Simulation summary

With r2SCAN on r2SCAN+rVV10 geometries, we obtain for a free-standing (001) film of 8 cation layers cut from polar orthorhombic (Pca21) ZrO2 (polar axis c, with 1 × (OH⁻ added on the positive face and H⁺ added on the negative face) per 27 Å² cell) (remark: not checked against measurements; rough, as the bare film leaves this phase) a reaction energy relative to the bare film per pair of charges added to the surfaces, with uptake of H2O (negative if favorable) of -0.492 eV.